Calculated properties

* orthorhombic LaScO3 (space group Pnma), (100) surface: G0W0 from r2SCAN, with the vacuum from r2SCAN G0W0 electron affinity of the most stable surface 0.27 eV
* Y2MgGeO6 (space group R3), (10-10) surface: G0W0 from r2SCAN, with the vacuum from r2SCAN (remark: a learned potential puts a cut that couldn't be used 0.13 J/m² lower) G0W0 electron affinity of the most stable surface 0.03 eV, ionisation energy of the most stable surface (G₀W₀) 7.36 eV
* gallium aluminum oxide (Ga2Al4O9) (space group #165), (0001) facet: G0W0 from r2SCAN, with the vacuum from r2SCAN G0W0 electron affinity of the most stable surface 0.59 eV, ionisation energy of the most stable surface (G₀W₀) 8.42 eV
* Ba3CaO4 (space group Amm2), (100) surface: G0W0 from r2SCAN, with the vacuum from r2SCAN (remark: from the mean of two faces 0.8 eV apart; the crystal distorts in a learned potential) G0W0 electron affinity of the most stable surface -0.09 eV, ionisation energy of the most stable surface (G₀W₀) 4.28 eV
* lanthanum bismuth oxide (La3BiO6) (space group #148), (0001) facet: G0W0 from r2SCAN, with the vacuum from r2SCAN G0W0 electron affinity of the most stable surface 0.12 eV, ionisation energy of the most stable surface (G₀W₀) 4.57 eV